Calculated properties

Crystal  Symmetry  System  Method  Remark  Average Fermi velocity [×10⁵ m/s]
Sr3Tl5  Cmcm  r2SCAN structure, axes b < a < c  PBEsol  -  4.42
tetragonal LaRuGe₃  I4mm, No. 107  r2SCAN-optimized geometry  HSE06  -  6.98
tetragonal ZrSiTe  P4/nmm, No. 129  r2SCAN-optimized geometry  LAK  without dispersion, so weakly bound layers or chains may lie too far apart  7.44
Na2PdH2  I4/mmm  r2SCAN structure  r2SCAN + spin-orbit coupling  -  5.12
tetragonal Zr₃Te  I-4, No. 82  r2SCAN-optimized geometry  LAK  -  1.80
monoclinic Ca₆Cu₂Sn₇  C2/m, No. 12  r2SCAN-relaxed structure, b < c < a  r2SCAN + spin-orbit coupling  -  7.32
MoAl5  P6322  r2SCAN structure  r2SCAN + spin-orbit coupling  -  7.39
LuZn12  I4/mmm  r2SCAN structure  PBEsol  -  10.6
Nb3Sb  Pm-3n  r2SCAN structure  HSE06  -  4.14
LuNiBC  P4/nmm  r2SCAN structure  HSE06  -  7.32
orthorhombic TaRh₂  Pnma, No. 62  r2SCAN-optimized geometry with lattice parameters b < a < c  r2SCAN  -  3.51
tetragonal Pd₅GaAs  P4/mmm, No. 123  r2SCAN-optimized geometry  LAK  -  7.26